DFT results

crystal; case; theory; remark; result
amorphous SiO2 with 4.1×10¹⁴ OH/cm²; "reaction C4H7O2* + H* → C3H8 + CO2* at a full inhibitor layer of butanoic acid (bound by nPrCOOH + OH* → C4H7O2* + H2O; 3.4 per nm²), simulation cell cross-section 1.45 nm²"; ωB97M-V//r²SCAN+rVV10; "r2SCAN+rVV10 missed its lab check on layers' densities and losses; a higher saddle may lie on the way; one patch of a glass that a learned potential made; the slab has a lower form"; activation barrier 3.82 eV
Ge monolayer on Si(001)-(2×1), bare except at the reaction site; reaction H* + H* → H2(g) (recombinative desorption) at the two atoms of one dimer (Ge-H and Ge-H), periodic surface cell, 2.36 nm²; RPBE//r²SCAN+rVV10; "r2SCAN+rVV10 missed its lab check on barriers; a higher saddle may lie on the way; other bonds change too; the surface rearranged as it relaxed"; "activation barrier 1.81 eV; reverse barrier (from the adsorbed products) 1.01 eV"
otherwise H-saturated Si(001)(2×1) containing SB steps without rebonding; reaction SiH3Cl(g) → SiH3* + Cl* (dissociative adsorption) at two neighbouring atoms of a step's edge (bare Si and bare Si), periodic surface cell, 4.73 nm²; rev-vdW-DF2//r²SCAN+rVV10; "r2SCAN+rVV10 missed its lab check on barriers; a spin crossing wasn't calculated"; "activation barrier (from the adsorbed state) 0.14 eV; transition-state energy (relative to the separated reactants) -0.16 eV; reverse barrier 2.18 eV; overall barrier (largest rise from any state to a later one) 0.14 eV"
β-Si3N4(0001) surface with 6.0 NH2/nm² and 6.0 NH/nm²; reaction N-H* + SiH(NMe2)3 → N-SiH(NMe2)2* + HNMe2 (first ligand exchange), periodic surface cell, 1.50 nm²; r²SCAN+rVV10; this method missed its lab check on barriers; "activation barrier (from the adsorbed state) 1.46 eV; transition-state energy (relative to the separated reactants) 0.84 eV; reverse barrier (from the adsorbed products) 1.70 eV; overall barrier (largest rise from any state to a later one, desorption included) 1.46 eV"
4H-SiC (11-20) surface with all dangling bonds capped by H; reaction H* + H* → H2(g) (recombinative desorption) at two bonded surface atoms (Si-H and C-H), periodic surface cell, 1.07 nm²; ωB97M-V//r²SCAN+rVV10; r2SCAN+rVV10 missed its lab check on barriers; "activation barrier 3.70 eV; reverse barrier (from the adsorbed products) 0.65 eV"
hydrogen-terminated germanium (110) with one Ge-H bond per top-layer atom; etch step (*Ge)(*GeH)2GeF + HF(g) + H2O(g) → (*Ge)(*GeH)GeF2 + *GeH2 + H2O(g) (HF breaking the Ge-Ge chain bond, with H2O as the proton's relay), supercell cross-section 1.36 nm²; HSE06-D3(BJ)//r²SCAN+rVV10; r2SCAN+rVV10 missed its lab check on barriers; "activation barrier (from the adsorbed state) 2.55 eV; transition-state energy (relative to the separated reactants) 1.66 eV; reverse barrier (from the adsorbed products) 1.36 eV"
β-ZrF4(100) with one added ZrF4 unit; ligand transfer F* + SiCl4 → Cl* + SiFCl3, which hands Cl to the added Zr atom (originally bonded to 6 F), 1.54 nm^2 surface supercell; ωB97M-V//r²SCAN+rVV10; r2SCAN+rVV10 missed its lab check on barriers; "activation barrier (from the adsorbed state) 0.67 eV; transition-state energy (relative to the separated reactants) 0.21 eV; reverse barrier (from the adsorbed products) 0.92 eV; overall barrier (largest rise from any state to a later one, desorption included) 0.67 eV"
bare TiN(100); reaction AlMe3 → AlMe2* + Me* (dissociative adsorption), 1.16 nm² cell; r²SCAN+rVV10; "this method missed its lab check on barriers; its electronic state is in doubt"; "activation barrier (from the adsorbed state) 1.56 eV; transition-state energy (relative to the separated reactants) -0.59 eV; reverse barrier 0.01 eV"
bare Mo(110) slab; "reaction Ru(dmpd)2 → C14H21Ru* + H* (by C-H scission; Ru(dmpd)2 = bis(2,4-dimethylpentadienyl)ruthenium), simulation cell cross-section 1.12 nm²"; r²SCAN+rVV10; "this method missed its lab check on barriers; the adsorbed molecule has a nearly broken bond"; activation barrier (from the adsorbed state) 0.30 eV
amorphous Al2O3 with 7.2×10¹⁴ OH/cm²; reaction O-H* + Si(nBu)(OH)3 → O-Si(nBu)(OH)2* + H2O (Si(nBu)(OH)3 = butyltrihydroxysilane), simulation cell cross-section 1.11 nm²; optB88-vdW//r²SCAN+rVV10; "r2SCAN+rVV10 missed its lab check on barriers; a lower path may exist; one patch of a glass that a learned potential made; the saddle covers only part of the step; the slab has a lower form"; "activation barrier (from the adsorbed state) 1.27 eV; transition-state energy (relative to the separated reactants) -0.84 eV"
disordered RuO2 adlayer on Ru(0001) with surface OH coverage of 3.8 per nm² (model of native RuOx on Ru); reaction pyridine → C5H4N* + H* (by C-H scission), simulation cell cross-section 1.57 nm²; rev-vdW-DF2//r²SCAN+rVV10; "r2SCAN+rVV10 missed its lab check on barriers; includes a rearrangement of the surface; its electronic state is in doubt; one patch of a glass that a learned potential made"; activation barrier (from the adsorbed state) 1.46 eV